Computed values

Crystal	Space group	System	Functional	Remark	Anisotropic ¹⁸⁷Re hyperfine constant b (A∥ = a + 2b) [MHz]
wurtzite ZnO	P6₃mc	point defect Re_Zn, charge +3, spin 1, about C3v symmetry, nucleus: Re with 5 O at 1.86 to 2.10 Å, part of the defect and with the most spin	PBEsol on HSE06 geometries	transition-metal guests' couplings missed their lab check; the orbital term is left out, and may be large	105
alpha-quartz SiO2	P3221	Re on Si's site, charge +1, spin 1, about C2 symmetry, nucleus: Re with 4 O at 1.82 to 1.83 Å, part of the defect and with the most spin	r²SCAN on HSE06 geometries	transition-metal guests' couplings missed their lab check; the orbital term is left out, and may be large	-31.5
monoclinic Ga₂O₃	-	point defect Re_Ga, charge +3, spin 1/2, on the Ga site with 6 O at a mean 2.00 Å, about Cs symmetry, nucleus: Re with 6 O at 1.86 to 2.02 Å, part of the defect and with the most spin	DD-PBE0 on HSE06 geometries	transition-metal guests' couplings missed their lab check; the orbital term is left out, and may be large	-244
alpha-Al₂O₃	-	point defect Re_Al, charge +1, spin 3/2, about C3 symmetry, nucleus: Re with 6 O at 1.98 to 2.02 Å, part of the defect and with the most spin	DD-PBE0 on HSE06 geometries	transition-metal guests' couplings missed their lab check; the orbital term is left out, and may be large	4.15